We ran r2SCAN meta-GGA on the Ge_{Al} defect (site 7 of 7) in Al7As5Sb2 (R3m, #160) (1/21 substitution) and found that its unit-cell parameter a is 4.125 Å, its cell length c is 70.73 Å, its average of the 4 shortest interatomic distances from the doping site is 2.621 Å and its ΔV/V (per-atom volumes) is 0.533 %.

When MoPt4Ni3 (C2/m, #12) is calculated with vdW-DF2, the density of electronic states g(E) within roughly 0.4 eV on either side of the Fermi level is 1.402 states/eV per atom and the maximum local spin moment is 0.000 μ_B.

We ran SOGGA on the neutral V_{Sr} defect in SrPb3S4 (Cmmm, #65) (32-atom cell, chemical potentials of the pure elements) (remark: doubtful: it includes the strain energy of another functional's geometry) and found that its defect formation enthalpy ΔHf is 6.11 eV.

We ran PBEsol+DMFT on Cr substituting for Zn (site 3 of 3) in 6H-ZnS (P63mc) (1 in 18) and found that its largest long-lived d-shell local moment in the paramagnetic state is 3.859 μ_B and its largest instantaneous d-shell magnetic moment is 3.930 μ_B.

We ran HSE06 hybrid DFT on the (100) facet of Ru3Al2B2 (Cmmm, #65) (slab thickness = 7.6 Å) and found that its WF is 4.41 eV.

We ran mTASK on the As_{S} defect (site 4 of 6) in ZrSn3S6Se2 (P3m1, #156) (1/18 substitution) and found that its total spin moment per cell is 1 μ_B and its maximum local spin moment is 0.365 μ_B.

We ran PET-MAD-S 1.6 (machine-learned potential) on Sc4Zn6SiGe (Fmm2, #42) and found that its formation energy from the elements is -0.54 eV/atom.

We ran vdW-DF-cx on the (100) surface of Rh2In2Sn (P4/mbm) (7.1 Å film) and found that its density of electronic states g(E) within roughly 0.2 eV on either side of the Fermi level is 0.674 states/eV per atom.

We ran MS-PBEl on Mn3Fe8Si5 (Pm-3m, #221) and found that its density of electronic states g(E) within roughly 0.4 eV on either side of the Fermi level is 0.515 states/eV per atom, its spin polarization ratio near the Fermi energy is 97.80 % and its maximum local spin moment is 2.710 μ_B.

We ran r²SCAN+rVV10 on the Au_{In} defect in InGaZnO4 (R3m, #160) (1/4 substitution) and found that its total spin moment per cell is 2 μ_B and its maximum local spin moment is 0.906 μ_B.

When Ba4SnSi2Ge9 (Cm) is calculated with DFT (PBEsol), the volume per atom is 23.7 Å³ per atom.

We ran PET-OMat-S (machine-learned potential) on the (110) surface of MgRuIrSn (F-43m) (8.9 Å film) and found that its surface energy is 1.58 J m-2.